Calculated properties

## Mg3V4(PO4)6 (P-1)
r2SCAN+U results
bulk modulus: 131 GPa

## GaBiTeO$_6$ (P$\bar{3}$1c)
DFT (r2SCAN) results
bulk modulus: 151 GPa

## Bi$_2$Ca (Cmcm)
r2SCAN+rVV10 results
bulk modulus: 43 GPa

## BaSiN$_2$ (Cmce)
DFT (r2SCAN) results
bulk modulus: 103 GPa

## pyrochlore LHO (Fd$\bar{3}$m)
r2SCAN+rVV10 results
bulk modulus: 179 GPa

## Sc3NiSi3 (C2/m)
DFT (r2SCAN) results
bulk modulus: 119 GPa

## Co$_3$FeGe (R$\bar{3}$m)
DFT (r2SCAN) results
bulk modulus: 204 GPa

## Bi$_2$Ba$_4$O (I4mm)
r2SCAN+rVV10 results
bulk modulus: 34 GPa